{"formula": "GeSi2", "sg": "C2/m, monoclinic", "case": "(100) surface, H-terminated 11.7 Å slab", "xc": "PBEsol", "distance between the film's outermost nuclei other than H [Å]": 9.678, "shortest distance between two atoms other than H [Å]": 2.345}
{"formula": "ordered Si0.5Ge0.5", "sg": "C2/c, monoclinic", "case": "(001) surface, H-terminated 4.8 Å slab", "xc": "r²SCAN", "distance between the film's outermost nuclei other than H [Å]": 4.601, "shortest distance between two atoms other than H [Å]": 2.318}
{"formula": "R8 Ge", "case": "(10-10) surface, H-terminated 6.5 Å slab", "xc": "PBE", "distance between the film's outermost nuclei other than H [Å]": 6.685, "shortest distance between two atoms other than H [Å]": 2.446}
{"formula": "c-Si", "case": "(001) surface, H-terminated 5.4 Å slab", "xc": "PBEsol", "distance between the film's outermost nuclei other than H [Å]": 4.027, "shortest distance between two atoms other than H [Å]": 2.341}